formula	case	method	total spin population on the Mg atoms [electrons]	total spin population on the Mn atoms [electrons]	total spin population on the O atoms [electrons]
MgO	Mn atom occupying a Mg lattice site (MnMg), charge +1, spin 2, about D4h symmetry	r²SCAN on HSE06 geometries	0.02	3.71	0.27